Calculated properties

Se substituting for Sb (site 1 of 3) in Al6P2AsSb3 (P3m1) (1 in 12) was studied in HSE06 (remark: doubtful: it includes the strain energy of another functional's geometry), where its substitution energy equals -0.33 eV. Within r²SCAN-L, a Mg_Bi center in BiTi₃ (Pm3̄n, no. 223) (1 out of 8) is found to have a substitution energy of 1.20 eV. Within PET-MAD-S 1.6 (machine-learned potential), a Pb_Li center (site 1 of 3) in Li₂O₃Pt (C2/m, no. 12) (1 out of 12) is found to have a substitution energy of 3.94 eV. Within PET-OMAD-S (machine-learned potential), a S_N center in CCrNW (P3m1, no. 156) (1 out of 9) is found to have a substitution energy of 1.72 eV. An Ag_Hg center in HgSe (P4₂/mnm, no. 136) (1 out of 16) was studied in r²SCAN+D3(BJ)-ATM, where its substitution energy equals 0.86 eV. Within HSE06, a N_C center (next to 4 Si) in C₂Ge₃Si₁₁ (P1, no. 1) (1 out of 4) is found to have a substitution energy of -0.83 eV. A Se_O center in CaMn₃O₁₂V₄ (Im3̄, no. 204) (1 out of 24) was studied in r²SCAN+rVV10, where its substitution energy equals 5.78 eV. Within PBEsol, a B_C center in CMoV (Pca2₁, no. 29) (1 out of 8) is found to have a substitution energy of 0.55 eV. An As_N center (site 3 of 3) in GaMg₂N₄P (Pmn2₁, no. 31) (1 out of 16) was studied in PBEsol+D3(BJ) (remark: doubtful: it includes the strain energy of another functional's geometry), where its substitution energy equals 3.07 eV. A Re_Si center (4-fold site) in BaO₉Si₄ (P6̄c2, no. 188) (1 out of 8) was studied in PBEsol, where its substitution energy equals 6.83 eV. Within HSE06, a F_O center (next to 3 Ge) in GeO₄Si (Pmmm, no. 47) (1 out of 32) (remark: doubtful: it includes the strain energy of another functional's geometry) is found to have a substitution energy of 3.30 eV. Hf substituting for Ti (site 1 of 3) in Ti4Ni3 (R-3) (1 in 16) was studied in r²SCAN, where its substitution energy equals 0.69 eV.